DFT results

FePd [I4_1/amd, #141], double counting: fixed, bands: pbesol, kelvin: 600 | PBEsol+DMFT at 600 K with a fixed double counting, paramagnetic | E_g (DMFT, paramagnetic): 0.0 eV | maximum single-axis long-lived local moment of the paramagnetic phase from DMFT: 2.75 Bohr magnetons | maximum DMFT instantaneous local moment √⟨m_z²⟩: 2.90 Bohr magnetons
Co3Ni4Pt [P4/mmm, #123], double counting: fixed, bands: r2scan, kelvin: 600 | r2SCAN+DMFT at 600 K with a fixed double counting, paramagnetic | E_g (DMFT, paramagnetic): 0.0 eV | maximum single-axis long-lived local moment of the paramagnetic phase from DMFT: 0.95 Bohr magnetons | maximum DMFT instantaneous local moment √⟨m_z²⟩: 1.64 Bohr magnetons
TiW7 [Im-3m, #229] | PBEsol+DMFT at 600 K with a fixed double counting, paramagnetic | E_g (DMFT, paramagnetic): 0.0 eV | DMFT mass renormalization: 1.01 | Sommerfeld coefficient γ per formula unit from DMFT: 6.1 mJ/(mol K²) | maximum DMFT instantaneous local moment √⟨m_z²⟩: 1.58 Bohr magnetons | maximum single-axis long-lived local moment of the paramagnetic phase from DMFT: 0.03 Bohr magnetons
Sc3Co3GaGe2 [P-62m, #189], double counting: fixed, bands: pbesol, kelvin: 600 | PBEsol+DMFT at 600 K with a fixed double counting, paramagnetic | E_g (DMFT, paramagnetic): 0.0 eV | DMFT mass renormalization: 1.53 | Sommerfeld coefficient γ per formula unit from DMFT: 21.7 mJ/(mol K²) | maximum single-axis long-lived local moment of the paramagnetic phase from DMFT: 0.36 Bohr magnetons | maximum DMFT instantaneous local moment √⟨m_z²⟩: 1.50 Bohr magnetons
V2Mn3Ge [P-3m1, #164], double counting: fixed, bands: r2scan, kelvin: 600 | r2SCAN+DMFT at 600 K with a fixed double counting, paramagnetic | E_g (DMFT, paramagnetic): 0.0 eV | maximum single-axis long-lived local moment of the paramagnetic phase from DMFT: 0.70 Bohr magnetons
ZrTiVMn3 [P4mm, #99] | PBEsol+DMFT at 600 K with a fixed double counting, paramagnetic | E_g (DMFT, paramagnetic): 0.0 eV | DMFT mass renormalization: 2.50 | Sommerfeld coefficient γ per formula unit from DMFT: 47.3 mJ/(mol K²) | maximum DMFT instantaneous local moment √⟨m_z²⟩: 2.79 Bohr magnetons | maximum single-axis long-lived local moment of the paramagnetic phase from DMFT: 2.10 Bohr magnetons
Y2Co3Al [R-3m, #166], double counting: fixed, bands: r2scan, kelvin: 600 | r2SCAN+DMFT at 600 K with a fixed double counting, paramagnetic | E_g (DMFT, paramagnetic): 0.0 eV | DMFT mass renormalization: 1.48 | Sommerfeld coefficient γ per formula unit from DMFT: 23.8 mJ/(mol K²) | maximum single-axis long-lived local moment of the paramagnetic phase from DMFT: 0.39 Bohr magnetons | maximum DMFT instantaneous local moment √⟨m_z²⟩: 1.46 Bohr magnetons
Na4PbNiO3 [P4/mmm], double counting: following, bands: pbesol, kelvin: 600 | PBEsol+DMFT at 600 K, paramagnetic | E_g (DMFT, paramagnetic): 0.0 eV | DMFT mass renormalization: 1.11 | Sommerfeld coefficient γ per formula unit from DMFT: 2.4 mJ/(mol K²) | maximum single-axis long-lived local moment of the paramagnetic phase from DMFT: 0.07 Bohr magnetons | maximum DMFT instantaneous local moment √⟨m_z²⟩: 0.95 Bohr magnetons